GGA-PBEsol run on Fe3CoB4 [Pmn21] finished: ΔE_f = -0.4 eV/atom
GGA-PBE run on GaAlN2 [P4/mmm], (110) surface, 6.2 Å film finished: electron affinity (EA) = 3.8 eV
GGA-PBEsol run on CaMgMn3O8 [Cm] (remark: doubtful) finished: CBM effective mass = 2.05 mₑ
optB86b-vdW run on TiGe2 [Immm], (010) surface, 3.5 Å film (remark: doubtful) finished: work function = 4.9 eV
r²SCAN run on PtS2 [P-3m1] (remark: doubtful: the gap is so narrow that the bands may be crossed or inverted) finished: calculated direct band gap = 0.888 eV
GGA-PBE run on Ti2HfCN2 [P3m1], substitutional phosphorus on the nitrogen site (next to 3 Hf and 3 Ti), 12.5% P doping finished: DOS near E_F (about ±0.4 eV) = 0.343 states/eV per atom
GGA-PBEsol run on CoNiSi4 [R-3m], neutral silicon-on-nickel antisite defect, relative to the pure elements, supercell of 24 atoms finished: formation energy = 3.1 eV
r²SCAN run on In2AlGaP2As2 [Fmm2] finished: calculated E_gap = 1.2 eV
rVV10 run on BAs [Fmm2] finished: ΔE_f = 0.4 eV/atom
GGA-PBE run on (11-20)-oriented HfMoN2 surface [P-6m2], 4.4 Å thick film finished: VBM depth below vacuum = 3.5 eV
GGA-PBE run on Co2AlO4 [Imma], neutral oxygen vacancy (next to 2 Al and 2 Co), relative to the pure elements, supercell of 28 atoms finished: formation energy = 4.7 eV
PBE+D3(BJ) run on ScSb3Se2Te4 [Pm] finished: ΔE_f = -0.5 eV/atom
GGA-PBEsol run on Sb2Te3 [Immm], (100) surface, 6.5 Å film (remark: doubtful) finished: DOS near E_F (about ±0.2 eV) = 0.432 states/eV per atom
GGA-PBEsol run on corundum-type In2O3 [R-3c], Cd substituting for In, 25% Cd finished: calculated maximum gap around the Fermi energy = 1.007 eV, calculated highest occupied to lowest unoccupied eigenvalue gap = 0.000 eV [observed: undoped In2O3 (corundum (α), R-3c): optical gap 3.7 eV]
GGA-PBE run on (100)-oriented TeSe surface [C2], 11.0 Å thick film finished: VBM depth below vacuum = 5.4 eV
GGA-PBE run on Bi3SbSe3Te3 [Cm], (010) surface, 6.3 Å film (remark: doubtful: it includes the strain energy of another functional's geometry) finished: surface energy σ = 0.4 J m⁻²